Simulation summary

We ran r2SCAN meta-GGA on H2Mg2Pd (I4/mmm) and found that its magnetic moment per atom is 0.00 Bohr magnetons per atom.

When Ba2O6TaTm (I4/m) is calculated with r2SCAN meta-GGA (remark: 4f moments left out), the magnetic moment per atom is 0.00 Bohr magnetons per atom.

When Pb(BF4)2 (P-4) is calculated with r2SCAN+rVV10, the magnetic moment per atom is 0.00 Bohr magnetons per atom.

We ran r2SCAN meta-GGA on HPSi2 (Pnma) and found that its magnetic moment per atom is 0.00 Bohr magnetons per atom.

We ran r2SCAN+D4 on HfAsI (P3m1) and found that its magnetic moment per atom is 0.00 Bohr magnetons per atom.

We ran r2SCAN meta-GGA on B2LaNNi2 (I4/mmm) and found that its magnetic moment per atom is 0.00 Bohr magnetons per atom.

When GaO4P (I-4) is calculated with r2SCAN meta-GGA, the magnetic moment per atom is 0.00 Bohr magnetons per atom.

When β-As2BaZn2 is calculated with r2SCAN+rVV10, the magnetic moment per atom is 0.00 Bohr magnetons per atom.

When Mg6N2PSb (P4/mmm) is calculated with HSE06 hybrid DFT, the magnetic moment per atom is 0.00 Bohr magnetons per atom.

We ran r2SCAN+rVV10 on CaLiP (P6_3/mmc) and found that its magnetic moment per atom is 0.00 Bohr magnetons per atom.

We ran r2SCAN+rVV10 on ordered Na0.5Li0.5BF4 (P-4) and found that its magnetic moment per atom is 0.00 Bohr magnetons per atom.

We ran HSE06 hybrid DFT on YHSe (P-6m2) and found that its magnetic moment per atom is 0.00 Bohr magnetons per atom.

When BaF6Pd (R-3) is calculated with r2SCAN meta-GGA, the magnetic moment per atom is 0.00 Bohr magnetons per atom.

We ran r2SCAN+rVV10 on H6K2O6Sn (R-3) and found that its magnetic moment per atom is 0.00 Bohr magnetons per atom.

When Bi2IO4Y (P4/mmm) is calculated with r2SCAN meta-GGA, the magnetic moment per atom is 0.00 Bohr magnetons per atom.

When Cs2Hf2KS10Sc3 (Cm) is calculated with r2SCAN+rVV10, the magnetic moment per atom is 0.00 Bohr magnetons per atom.